[PBEsol] MgZn4O5 (R3m, no. 160), +1% biaxial strain parallel to (0001), zero out-of-plane strain: hole mass (harmonic mean over directions) = 0.538 m_e, energy relative to the unstrained cell = 2.333 meV/atom, mean in-plane stress, positive in tension = 3.133 GPa